First-principles data

formula	space group	case	theory	remark	result
amorphous In-Ga-Zn oxide (In:Ga:Zn = 3:1:1)	-	O atom (bonded to 2 In and 1 Ga; 3.87 Å from the defect) at interstitial H (charge -1; as a hydroxyl; nearest metals Ga at 2.5 Å, In at 2.6 Å, In at 2.6 Å, Ga at 2.6 Å and In at 3.1 Å)	r2SCAN	such values missed their lab check; a learned potential made the glass; metals trap two of the electrons, and in HSE06 such forms are almost never as stable as charge +1	nuclear quadrupole coupling constant C_Q of ¹⁷O 5.35 MHz; quadrupolar asymmetry 0.57
hafnon (HfSiO4)	-	pair made of a Ti-for-Hf substitution and an Al-for-Si substitution (Ti_Hf–Al_Si), charge +2, spin 3/2, about C1 symmetry, nucleus: O with 1 Al at 1.81 Å and 2 Hf at 2.20 to 2.37 Å, with the most spin	HSE06	-	isotropic hyperfine interaction with the oxygen-17 nucleus -15.7 MHz; ¹⁷O anisotropic hfi parameter (A∥ − a)/2 -42.1 MHz; CQ(¹⁷O) -14.6 MHz; η_EFG 0.18; net unpaired spin inside the atomic Voronoi polyhedron 0.850 electrons; spin-up minus spin-down s occupation in the atom's PAW sphere 0.012 electrons
gaseous RhHF2	-	name: difluorohydridorhodium	binary-encounter-Bethe (BEB) theory on G0W0 levels//ωB97X-D3(BJ)	not checked against measurements	electron-impact TICS at 100 eV 8.13 Å²; electron-impact TICS at 200 eV 7.20 Å²; electron-impact TICS at 500 eV 4.65 Å²; electron-impact TICS at 1000 eV 2.93 Å²
substitutional P on the Si site at the NiSi2(111)/3C-SiC(111) coincidence interface (both sides Si-terminated)	-	solute occupying an Si site 1.0 Å from the interface plane, one per 1.13 nm², surface cells matched 9:13, rotated by 13.9°, SiC strained 2.9% and 2.9%	r2SCAN	not checked against measurements; an idealized interface, with no sites tried inside the SiC	energy of the segregated solute minus that of the solute on a substitutional site in bulk NiSi2 -0.58 eV
Ta4N5	I4/m	Hf-for-Ta substitution (Hf_Ta), element-rich limits at μi = μi(pure element) or where a vacancy formation energy reaches zero, other compounds neglected	optB86b-vdW on r²SCAN geometries	not checked against measurements	dissolution energy of Hf from bulk Hf (Ta-rich) -1.28 eV; dissolution energy of Hf from bulk Hf (N-rich) -3.83 eV
Si3H8/CoSi2(111) (Si termination, PF3 precoverage 1.8 nm⁻²)	-	slab area 1.12 × 10⁻¹⁴ cm² per cell	r²SCAN+rVV10//rev-vdW-DF2	the same calculation in rev-vdW-DF2 missed its lab check on clean surfaces	adsorption energy E_ads (negative = bound) -0.58 eV; ΔΔE_ads vs. clean surface (positive = weaker binding) -0.08 eV
amorphous indium zinc oxide with an atomic In:Zn ratio of 1:2	-	O atom (neighbours Zn at 1.96 Å (which has 4 O), Zn at 2.05 Å (4 O), In at 2.22 Å (6 O), In at 2.24 Å (5 O)), defect-free, melt-quenched sample 1, broadened by 1 eV, energy scale aligned to the experimental peak of ZnO	r²SCAN with a full core hole	such values missed their lab check; a learned potential made the glass	O K-edge XANES onset energy at σ = 0.25 Mb 531.31 eV; normalized first moment of the O K-edge XAS spectrum over 528–548 eV 538.59 eV; oxygen K-edge absorption peak energy (1st of 2 peaks) 532.8 eV; O K-edge absorption peak energy (2nd of 2 peaks) 537.8 eV
gaseous SiHCl3	-	name: trichlorosilane (TCS)	binary-encounter-Bethe (BEB) theory on G0W0 levels//ωB97X-D3(BJ)	not checked against measurements	energy of the electron-impact ionisation cross-section maximum 68 eV
Ti substituting for Cu at the coincidence interface of Al-terminated θ-CuAl2(001) with Ti(0001)	-	areal solute density 1/1.08 nm⁻², commensurate 3:15 surface cells, θ = 15°, ε(Ti) = 0.1%, -3.6%	PBEsol	not checked against measurements; an idealized interface, with no sites tried inside the Ti; the partner has distorted; the interface was relaxed in a higher electronic state; the solute relaxes over 1 Å off that site	solute binding energy at the most stable site relative to a substitutional site in bulk CuAl2, negative if bound -1.04 eV
B/P co-doped amorphous silica (3 B and 2 P per 14 Si, Si28B6P4O75 supercell)	-	reaction P-O + HBr → P-Br + H-O of one molecule with one P-O bond, scissile bond 1.56 Å, one site picked for a low-lying TS, P reaction center bound to 4 O, departing O bound to 1 B and 1 P at 110° from the scissile bond	PBE0-D3(BJ) on r²SCAN+rVV10 geometries	the same calculation in r2SCAN+rVV10 missed its lab check on reaction energies; the glass is a bond-switching model; other bonds change too; includes a lasting rearrangement of the glass	ΔrE relative to the infinitely separated molecule and glass, negative if exoergic 0.45 eV
amorphous Ga-Zn oxide (Ga:Zn = 5:1)	-	Ga atom (bonded to 5 O at 1.85 to 2.07 Å) (the lower in coupling of 2 such), defect-free, quenched sample 6	r²SCAN with semicore states	such values missed their lab check; a learned potential made the glass	gallium-71 quadrupolar coupling C_Q -21.1 MHz
bare (010) face of beta-Ga2O3	-	surface Ga atom (bonded to 4 O; level with the adsorbate-free surface's top heavy atom; one of 2 alike) beside intact adsorbed acetic acid, 0.73 nm⁻² coverage	r²SCAN ΔSCF on r²SCAN+rVV10 geometries	its lab check passed, but had no case like this; the surface is metastable, as it has a lower form; its calibration, in a metal, may not carry over; at best metastable, as a reacted form is lower; a bond of the surface opens	Ga 2p3/2 core ionization energy (relative to the vacuum level of the surface with no adsorbate, calibrated using one experimental peak) 1123.13 eV